PET-MAD-S 1.6+D3(BJ) (machine-learned potential) gives ordered SnS0.5Te0.5Se (Cm, #8) (remark: doubtful: it relaxed to a cell whose proportions differ from the given one's by over 8%) a lowest optical phonon at the zone centre (negative if imaginary) of 50.86 cm⁻¹.
r²SCAN+SOC gives Ga6N2P2SbAs (P1, #1) a density of states within about 0.4 eV of the Fermi level of 0.044 states/eV per atom.
DFT-PBEsol predicts that Mg4S5O3 (R3, #146) has a mean electronic relative permittivity of 5.825, a long-wavelength refractive index (mean over directions) of 2.413 and a birefringence (extraordinary less ordinary index) of 0.183.
HSE12s predicts that Sc4InSiC2 (P-6m2, #187) has a computed band gap of 0.00 eV.